Calculated properties

Q: What does DFT-HSE06 give for the zinc-vacancy pair (Zn_Ga–Va_P) in 3C-GaP (charge +1, spin 1/2, about C3v symmetry, nucleus: Zn with 3 P at 2.30 Å, part of the defect, 4.32 Å from the atom with the most spin) (remark: this charge is never the stable one; the isotropic part lacks core polarization)?
A: The ⁶⁷Zn HFC tensor eigenvalue of least magnitude is 0.81 MHz, the principal component of A(⁶⁷Zn) with the second-largest absolute value is 0.81 MHz and the zinc-67 hyperfine interaction along the principal axis of strongest coupling is 4.06 MHz.